{"compound": "amorphous InGaZnO4 with a low mass density of 4.75 g cm⁻³", "system": "Zn atom (neighbours O at 1.96, 1.98, 2.02 and 2.02 Å; nearest metal Zn at 3.08 Å; 4.09 Å from the defect) at an O vacancy holding one H (charge 0; as H on metal; the missing O was bonded to 2 In and 1 Ga; nearest metals Ga at 1.8 Å, In at 2.0 Å, In at 3.0 Å, Zn at 3.1 Å and In at 3.8 Å)", "method": "LAK on r2SCAN geometries", "remark": "a learned potential made the glass; this form is never the stable one in HSE06", "spin-up minus spin-down s-electron count in the atomic PAW sphere [electrons]": 0.001, "spin-up minus spin-down p occupancy of the atom's PAW sphere [electrons]": 0.003, "d spin density integrated over the atom's PAW sphere [electrons]": 0.005}